Compound; Symmetry; Method; Remark; Result
BaSb2S4; Cmcm; r2SCAN+rVV10; -; "electron DOS mass mde 0.43 m_0; Nc at 300 K 7.1e+18 cm⁻³; spacing of the two lowest CBs 0.07 eV; mh 0.58 m_0; density-of-states mass md* for holes 0.94 m_0; Nv at 300 K 2.3e+19 cm⁻³"
CaMg14CrO16; #47; r2SCAN+U; -; electron band mass 0.66 m_0
SrPt3P; #63; r²SCAN; -; "Sr 4d PDOS at EF (states/eV/Sr atom) 0.32; Pt 5d PDOS at EF (states/eV/Pt atom) 0.35; P 3p PDOS at EF (states/eV/P atom) 0.42"
RbMg(NH)(NH2); #62; r2SCAN+rVV10 shifted to the HSE06 gap; -; "refractive index n (λ → ∞) 1.72; clamped-ion dielectric permittivity ε(∞) 2.95; refractive index at a wavelength of 589 nm 1.76; zero-frequency electronic birefringence Δn(0) 0.042; birefringence Δn at 589 nm 0.059; constringence 24"
Na2(HPO3F)2·5H2O; #15; r2SCAN+rVV10; -; VB1–VB2 splitting 0.00 eV
K2CaCeF8; I-4m2; r2SCAN shifted to the HSE06 gap; -; "direct absorption onset at α = 1 μm⁻¹ 4.78 eV; calculated absorption onset relative to the band gap 0.13 eV; direct absorption onset at α = 10 μm⁻¹ 4.91 eV; direct-transition absorption coefficient α(589 nm) 0.00 per μm; ideal PCE at 0.5 μm absorber thickness (direct transitions only) 0.0 %"
Nb4CoGe; P4/mcc; r²SCAN; metallic, and in good metals electrons carry most of the heat; "ratio of bulk to shear moduli (K/G) 1.81; longitudinal acoustic velocity 6.27 km/s; transverse speed of sound 3.54 km/s; mean sound speed 3.93 km/s; Debye temperature TD 462 K; minimum lattice contribution to the thermal conductivity 1.2 W m-1 K-1"
Rb2NaZnCl5; #36; r2SCAN+rVV10 shifted to the HSE06 gap; -; "direct absorption onset at α = 1 μm⁻¹ 5.03 eV; calculated absorption onset relative to the band gap 0.32 eV; direct absorption onset at α = 10 μm⁻¹ 7.30 eV; direct-transition absorption coefficient α(589 nm) 0.00 per μm; ideal PCE at 0.5 μm absorber thickness (direct transitions only) 0.0 %"
Cu2ZnMnS4; I-42m; r²SCAN; -; "Cu 3d PDOS at EF (states/eV/Cu atom) 0.44; Zn 3d PDOS at EF (states/eV/Zn atom) 0.013; Mn 3d PDOS at EF (states/eV/Mn atom) 0.30; S 3p PDOS at EF (states/eV/S atom) 0.35"
PtAu2; I4/mmm; r²SCAN; -; N(EF) 0.40 per eV per atom
SrMgSb2; #139; r2SCAN+rVV10; -; average interband ε₂ between 800 and 2500 nm 4.9
Ba2LuBiO6; #148; HSE; -; "calculated direct band gap 3.52 eV; calculated band-gap energy (incl. SOC) 3.38 eV; calculated lowest direct energy gap with spin–orbit effects 3.56 eV"
Sr3Rh3Cu8; Immm; r²SCAN; -; "Sr 4d PDOS at EF (states/eV/Sr atom) 0.31; Rh 4d PDOS at EF (states/eV/Rh atom) 1.05; Cu 3d PDOS at EF (states/eV/Cu atom) 0.13"
eta-W6Co6C; -; r²SCAN; -; "relative change in magnetic moment per unit volumetric strain, (dM/M)/(dV/V) 1.63; incompressibility K 292 GPa"
KGe2Cl5; I4/mcm; r2SCAN+rVV10; -; "number of 3p electrons per potassium atom in filled states 6.0; occupied K 3p band center relative to the valence band maximum -11.98 eV; number of 4s electrons per germanium atom in filled states 1.9; occupied Ge 4s band center relative to the valence band maximum -5.28 eV; number of 4p electrons per germanium atom in filled states 1.6; number of 3p electrons per chlorine atom in filled states 5.4"
Rh4Ge3Si; #6; r²SCAN; -; "elastic tensor component C44 92.1 GPa; elastic tensor component C55 92.7 GPa; elastic tensor component C66 94.8 GPa; elastic tensor component C15 4.0 GPa; elastic tensor component C25 -0.4 GPa; elastic tensor component C35 -2.9 GPa"
Ba2ZnReO6; Fm-3m; r²SCAN; -; "⟨q_Bader⟩(Ba) 1.60 e; ⟨q_Bader⟩(Zn) 1.41 e; ⟨q_Bader⟩(Re) 2.78 e; ⟨q_Bader⟩(O) -1.23 e"
SmZnGa; #194; r²SCAN; -; "interband part of Im ε(ω) at a photon energy of 3 eV 11; interband part of Im ε(ω) at a photon energy of 5 eV 11"
ErNiSn; Pnma; r²SCAN; -; "elastic tensor component C11 163 GPa; elastic tensor component C12 48.0 GPa; elastic tensor component C13 65.5 GPa; elastic tensor component C22 163 GPa; elastic tensor component C23 105 GPa; elastic tensor component C33 162 GPa"
WPdPt14; #123; r²SCAN; -; DOS at the Fermi level (SOC included) 1.11 per eV per atom
Rb3NaFe2Cl8; #12; r2SCAN+U+rVV10 shifted to the HSE06 gap; -; "refractive index n (λ → ∞) 1.63; clamped-ion dielectric permittivity ε(∞) 2.66; refractive index at a wavelength of 589 nm 1.65; zero-frequency electronic birefringence Δn(0) 0.034; birefringence Δn at 589 nm 0.038; constringence 40"
Cu12Al3Si; #123; r²SCAN; -; "⟨q_Bader⟩(Cu) -0.40 e; ⟨q_Bader⟩(Al) 1.62 e; ⟨q_Bader⟩(Si) 0.01 e"
SrCu2GeP; #107; r²SCAN; -; "volume-specific absorption cross-section σ_abs/V of a small sphere in H₂O (400–700 nm) 14 μm²/μm³; volume-specific absorption cross-section σ_abs/V of a small sphere in H₂O (700–1350 nm) 10 μm²/μm³"
Ti2RhPd9; P4/mmm; r²SCAN; -; magnetic moment per atom 0.00 μB/atom